First-principles data

1. fluorite-type PtSn2 in Fm-3m, Sc substituting for Sn, 1 in 16: PBEsol (remark: doubtful) substitution energy -1.74 eV
2. orthorhombic Sr2Pt4Zn3Ga in C222, #21, point defect Co_Pt (site 1 of 3), substituted fraction x = 1/12: PBEsol lattice constant a 5.974 Å, lattice constant b 6.061 Å, lattice constant c 10.46 Å, mean distance from the doped site to its 4 nearest neighbours 2.438 Å, change in volume per atom -0.558 %
3. AuCuIn2Te4 in I-4: PET-OMat-S+D3(BJ) (machine-learned potential) bulk modulus 49 GPa
4. rhombohedral MoCu5 in R-3c, #167, neutral point defect V_Cu (next to 9 Cu and 3 Mo), Cu-rich limit, 36-atom supercell: PBEsol formation energy 1.55 eV
5. orthorhombic NaAcPb2Se2S2 in Imm2, #44: r2SCANh theoretical band gap 1.80 eV
6. Sc2Ti2Sn2O in I4/mmm: MACE-MPA-0 (machine-learned potential) formation energy -1.20 eV/atom
7. tetragonal HfZr2CN2 (110) surface in I4/mmm, #139, 11.4 Å thick film: MS0 work function 2.37 eV
8. RuB2 in Pmmn, S substituting for B, 1 in 16: r²SCAN substitution energy 2.95 eV
9. cubic VMo3 in Fm-3m, #225, point defect Nb_V, substituted fraction x = 1/8: HSE06 density of states within about 0.4 eV of the Fermi level 0.414 states/eV per atom
10. cubic AgAl in Pm-3m, #221: HSE06 theoretical band gap 0.00 eV
11. monoclinic Mg2Pd2Ga3 in C2/m, #12: MACE-MPA-0 (machine-learned potential) lowest optical phonon at the zone centre (negative if imaginary) 58.14 cm⁻¹
12. tetragonal YRh2GaSi (100) surface in P4/nmm, #129, 6.1 Å thick film: HISS work function 4.13 eV